r2SCAN meta-GGA gives a neutral I vacancy (site 3 of 4) in MoI3 in Pmmn (32-atom cell) a total magnetic moment per cell of 1 μ_B and a largest atomic spin magnetic moment of 2.546 μ_B.

SCAN predicts that the neutral Nb self-interstitial (Nb_i) in InNbO4 in Pnc2 (supercell of 24 atoms) has a total magnetic moment per cell of 1 μ_B and a largest atomic spin magnetic moment of 0.428 μ_B.

DFT-LDA predicts that a neutral Mo vacancy defect (Vac_Mo) (site 4 of 4) in Mo4S7Se in P3m1 (supercell of 36 atoms) has a total magnetic moment per cell of 0.000 μ_B and a largest atomic spin magnetic moment of 0.000 μ_B.

DFT (PBEsol) predicts that a S atom occupying a Cl lattice site (S_Cl) in AgCl6CrRb2 in R-3 (1 in every 18 substituted) has a total magnetic moment per cell of 8 μ_B and a largest atomic spin magnetic moment of 2.779 μ_B.

WC predicts that a P atom occupying a Se lattice site (P_Se) (site 1 of 2) in Ba2SSe3Si in P2_1/m (16.7% P doping) has a total magnetic moment per cell of 1 μ_B and a largest atomic spin magnetic moment of 0.260 μ_B.

optPBE-vdW predicts that a Si atom occupying a Ga lattice site (Si_Ga) in CGa2Ti6 in Fm-3m (1 in every 8 substituted) (remark: doubtful) has a total magnetic moment per cell of 5.016 μ_B.

DFT (PBEsol) predicts that a Sc atom occupying a Sn lattice site (Sc_Sn) in O4Sn2Ti in P4_2/mbc (1 in every 8 substituted) (remark: doubtful) has a total magnetic moment per cell of 0.269 μ_B and a largest atomic spin magnetic moment of 0.074 μ_B.

DFT (PBEsol) predicts that Hg substituting for In (site 3 of 4) in In2AlPSb2 in P3m1 (1 in 16) (remark: doubtful: the moment doesn't fit the electron count, so bands are partly filled on this k-mesh) has a total magnetic moment per cell of 0.531 μ_B and a largest atomic spin magnetic moment of 0.061 μ_B.